1. rhombohedral LaCuO₃, Mo at the Cu position, 1/8 substitution: PET-OMAD-S (machine-learned potential) substitution energy -7.17 eV
2. MgHg₂Zn₂Te₅ (I4̄m2, no. 119), Au at the Mg position, 1/5 substitution: HSE06 (remark: doubtful: it includes the strain energy of another functional's geometry) substitution energy 2.75 eV
3. WNi₆Ga (P4/mmm, no. 123), In at the Ga position, 1/4 substitution: PBEsol substitution energy 0.99 eV
4. Ba2Ir3O8 (C2/m), F substituting for O (site 2 of 3), 1 in 16: r2SCAN+D3(BJ)-ATM substitution energy -0.78 eV